TaSi2 (tantalum disilicide) in P6222, freestanding 1.2 nm (10-10) film, 17 atomic planes thick, silicon outermost on each side, initially 0.66 Å from the silicon plane beneath, conduction along [1-210] at 300 K, decomposed by atomic-sphere weights by DFT (r2SCAN) -> relative contribution of atomic layer 1 from the top (silicon) to the ballistic conductance 7.7 %, relative contribution of atomic layer 2 from the top (silicon) to the ballistic conductance 1.2 %, relative contribution of atomic layer 3 from the top (tantalum) to the ballistic conductance 18.8 %, relative contribution of atomic layer 4 from the top (silicon) to the ballistic conductance 1.8 %, relative contribution of atomic layer 5 from the top (silicon) to the ballistic conductance 1.4 %, relative contribution of atomic layer 6 from the top (tantalum) to the ballistic conductance 7.2 %
Nb3Al in Pm-3n, free-standing 0.64 nm thick (111) film, 9 atomic layers, both faces Al-terminated, 300 K, current along [10-1], by projection on atomic spheres by DFT (r2SCAN) -> relative contribution of atomic layer 1 from the top (aluminum) to the ballistic conductance 1.1 %, relative contribution of atomic layer 2 from the top (niobium) to the ballistic conductance 29.9 %, relative contribution of atomic layer 3 from the top (aluminum) to the ballistic conductance 0.6 %, relative contribution of atomic layer 4 from the top (niobium) to the ballistic conductance 18.3 %, relative contribution of atomic layer 5 from the top (aluminum) to the ballistic conductance 0.2 %
ScAl in Pm-3m, free-standing 0.77 nm diameter [111] nanowire, 14 atoms per repeat, as Al7Sc7, 300 K, current along the wire, by projection on atomic spheres by DFT (r2SCAN) (remark: partly reconstructed from the ideal cut; magnetic here, unlike the bulk, perhaps spuriously; very sensitive to the Fermi level) -> G_undercoordinated/G_total (ballistic) 81.0 %
Pt2Si (diplatinum silicide) in I4/mmm, freestanding 2.96 nm (101) film, conduction along [010] at 300 K, partitioned by atomic-sphere projection weights, slab of 27 atomic layers cleaved to leave Pt 0.82 Å above the underlying Si plane on each face by DFT (r2SCAN) -> relative contribution of atomic layer 7 from the top (platinum) to the ballistic conductance 5.2 %, relative contribution of atomic layer 8 from the top (silicon) to the ballistic conductance 1.0 %, relative contribution of atomic layer 9 from the top (platinum) to the ballistic conductance 5.0 %, relative contribution of atomic layer 10 from the top (platinum) to the ballistic conductance 4.8 %, relative contribution of atomic layer 11 from the top (silicon) to the ballistic conductance 0.9 %, relative contribution of atomic layer 12 from the top (platinum) to the ballistic conductance 4.7 %